rhombohedral boron monoselenide (BSe) (R$\bar{3}$m) (at a pressure of 0.5 GPa) was studied in r2SCAN+D3(BJ), where its average volume per atom equals 15.9 Å³ per atom.
BaMgZnGa2 (I-4m2) (+2% uniaxial strain along [110]) was studied in MACE-MPA-0 (machine-learned potential), where its average volume per atom equals 24.7 Å³ per atom.
hexagonal Ru-Pt compound Ru$_2$Pt (P$\bar{6}$m2) was studied in vdW-DF3-opt1, where its average volume per atom equals 14.1 Å³ per atom.
triclinic Ba$_2$SbAs$_3$Bi$_2$ (P1) was studied in PET-OMat-S (machine-learned potential), where its average volume per atom equals 34.3 Å³ per atom.